amorphous InGaZnO$_{4}$ with a low mass density of 5.53 g cm⁻³, Zn atom (neighbours O at 1.89, 1.94, 2.02 and 2.06 Å; nearest metal In at 3.06 Å), defect-free, quenched sample 4; r2SCAN (remark: not checked against measurements; a learned potential made the glass); initial-state Zn 1s core-level binding energy shift relative to the Zn average in the defect-free film 0.03 eV